Simulation summary

formula & space group & system & theory & remark & result \\
\hline
cubic CdS(100) with an orthorhombic CaNb2O4(100) overlayer & - & - & r2SCAN+rVV10 & - & W_sep 1.32 J/m^2; smallest cross-interface atomic separation 2.44 Å; interfacial dipole energy -1.91 eV \\
cubic KF(100) with a cubic Ag(100) overlayer & - & - & r2SCAN+rVV10 & this method failed a lab check: work of separation & W_sep 0.318 J/m^2 \\
hexagonal BaNiO3(10-10) with a cubic Au(100) overlayer & - & - & r2SCAN+rVV10 & - & smallest cross-interface atomic separation 3.25 Å; interfacial dipole energy 1.46 eV \\
orthorhombic AlGaN2(010) [wurtzite (10-10)] with an orthorhombic CrB(111) overlayer & - & - & r2SCAN+rVV10 & - & smallest cross-interface atomic separation 1.58 Å; interfacial dipole energy 0.846 eV \\
MnNi7 & No. 225 & - & r2SCAN meta-GGA & - & modulus of rigidity 104 GPa; Young's modulus of elasticity 266 GPa \\
matlockite-type BiOCl(001)–Rh(111) interface & - & - & r2SCAN+rVV10 with HSE06 band edges & - & φ_Bn 0.0874 eV \\
orthorhombic BaPdS2(010) with a cubic Cu(111) overlayer & - & - & r2SCAN+rVV10 & this method failed a lab check: work of separation & W_sep 0.964 J/m^2 \\
Pmn21 Ag3PSe4(010) on P41212 TeO2(110) & - & - & r2SCAN+rVV10 with HSE06 band edges & - & barrier height for holes going from Ag3PSe4 to TeO2 1.15 eV; barrier height for electrons going from TeO2 to Ag3PSe4 -1.65 eV \\
KAuGa & No. 198 & - & r2SCAN meta-GGA & - & ΔE_f -0.34 eV atom⁻¹ \\
monoclinic LaTaO4(001) with a cubic La2Hf2O7(110) overlayer & - & - & r2SCAN+rVV10 & - & W_sep 1.27 J/m^2; smallest cross-interface atomic separation 1.94 Å; interfacial dipole energy -0.537 eV \\
I4/mcm TlSe(211) on P-4m2 AlInAs2(100) [zincblende (110)], fit 3 & - & - & r2SCAN+rVV10 & - & W_sep 0.653 J/m^2; smallest cross-interface atomic separation 2.40 Å; interfacial dipole energy -0.182 eV \\
orthorhombic AlInN2(010) [wurtzite (10-10)] on top of trigonal MgI2(0001) & - & - & r2SCAN+rVV10 with HSE06 band edges & - & barrier height for holes going from AlInN2 to MgI2 1.15 eV; barrier height for electrons going from MgI2 to AlInN2 -0.471 eV \\
P-3m1 CaMg2N2(0001) on F-43m BN(110) & - & - & r2SCAN+rVV10 & - & W_sep 0.843 J/m^2; smallest cross-interface atomic separation 1.45 Å; interfacial dipole energy -1.61 eV \\
trigonal Ba3MgNb2O9(01-11) with a cubic NaCl(100) overlayer & - & - & r2SCAN+rVV10 & - & W_sep 1.07 J/m^2; smallest cross-interface atomic separation 2.47 Å; interfacial dipole energy 0.256 eV \\
Fm-3m Cu(100) on F-43m AlAs(100) & - & - & r2SCAN+rVV10 & - & smallest cross-interface atomic separation 2.38 Å; interfacial dipole energy -1.36 eV \\
trigonal SiO2(10-11) with a tetragonal Ba2OTe(001) overlayer, lattice match 2 & - & - & r2SCAN+rVV10 & - & smallest cross-interface atomic separation 2.36 Å \\
Ta3Ru on amorphous HfSiO4 & - & - & r2SCAN meta-GGA & a learned potential made the glass & separated-electrode WF 3.96 eV; unrelaxed work of separation 2.16 J/m^2 \\
orthorhombic InS(100) with a cubic Rh(110) overlayer & - & - & r2SCAN+rVV10 & this method failed a lab check: work of separation & W_sep 2.61 J/m^2 \\
tetragonal CuBSe2(101) with a cubic HfN(100) overlayer & - & - & r2SCAN+rVV10 & - & smallest cross-interface atomic separation 2.02 Å; interfacial dipole energy -1.75 eV \\
rhombohedral Fe2O3(10-11) with a tetragonal CaGeN2(101) overlayer & - & - & r2SCAN+rVV10 & - & W_sep 3.05 J/m^2; smallest cross-interface atomic separation 1.80 Å; interfacial dipole energy -2.71 eV \\
CaPbF4 & No. 123 & (101) face & r2SCAN meta-GGA & - & surface energy σ 0.33 J/m^2 \\
tetragonal Pt2Si(112) with a tetragonal Pt3Ge(112) overlayer & - & - & r2SCAN+rVV10 & - & W_sep 3.07 J/m^2; smallest cross-interface atomic separation 2.35 Å; work function difference (Pt3Ge minus Pt2Si) -0.310 eV \\
cubic NaBr(100) with a cubic PbSe(100) overlayer & - & - & r2SCAN+rVV10 & - & W_sep 0.510 J/m^2; smallest cross-interface atomic separation 3.04 Å; interfacial dipole energy 0.356 eV \\
Rh2HfSi & No. 63 & - & r2SCAN meta-GGA & - & ΔE_f -1.03 eV atom⁻¹ \\